Q: What does PET-MAD-S 1.6 (machine-learned potential) give for ordered Hg₀.₅Zn₀.₅S₀.₅Se₀.₅ (space group P3m1) (+1.6% biaxial strain in the (0001) plane, other dimensions held) (remark: without LO-TO splitting)?
A: The highest Γ-point phonon frequency is 295 cm⁻¹.

Q: What does PBEsol give for Ag₂In₃ (space group C2/m) (remark: without LO-TO splitting)?
A: The highest Γ-point phonon frequency is 152 cm⁻¹.

Q: What does PET-OMAD-S (machine-learned potential) give for ordered Ba₀.₅Ca₀.₅TiO₃ (space group Fm3̄m) (+3% biaxial strain in the (110) plane, other dimensions held) (remark: without LO-TO splitting)?
A: The highest Γ-point phonon frequency is 733 cm⁻¹.

Q: What does SevenNet-0 (machine-learned potential) give for lutetium niobate (space group Cmmm) (remark: without LO-TO splitting)?
A: The highest Γ-point phonon frequency is 744 cm⁻¹.